Calculated properties

Pt₄In (space group No. 65) by DFT (r2SCAN) => elongation ratio of the Wulff shape 1.01, Wulff shape flatness 1, average surface energy of the equilibrium crystal shape 1.58 J/m2, formation energy of a 5 nm nanoparticle -0.144 eV per atom, Wulff shape sphericity Ψ 0.92